Task: estimate the PET-MAD (a learned potential) result for a Σ = 5 (210) copper grain boundary modeled in a 2-fold cell with sulfur segregated to the tight substitutional site.
Answer: segregation energy normalized by the number of defects -0.89 eV, boundary energy γ 0.47 J/m^2 and excess volume 0.796 Å

Task: estimate the kinetic Monte Carlo on the mean of r2SCAN and BEEF-vdW result for O_ads on Ru(0001) (O₂ dose 3 L, dosing temperature 300 K).
Answer: oxygen coverage θO 0.34 ML